Simulation summary

Within r2SCAN+rVV10, Lu8O8H3F5 in R3m is found to have a formation energy from the elements of -3.55 eV atom⁻¹.